| compound | system | functional | remark | result |
|---|---|---|---|---|
| Ni-substituting Ru at the [001] symmetric tilt Σ5 (310) grain boundary in CsCl-type NiAl | substituting on the most open Ni site, one solute atom per 0.78 nm² | r²SCAN | not checked against measurements | bulk-to-segregation-site energy difference for the solute, substitutional in bulk NiAl as reference (negative = exothermic segregation) -0.40 eV |
| Cl_Ni substitutional defect at the coincidence-site interface of NiAl(110) and Ta-terminated WC-structured TaN(0001) | one solute atom per 1.51 nm², matched at 13:20 surface cells, rotated by 16.1°, TaN strained by 1.5% and -0.6% | RPBE | not checked against measurements; an idealized interface, with no sites tried inside the TaN | solute segregation energy to the energetically preferred site from a substitutional site in bulk NiAl (negative if bound) -1.33 eV |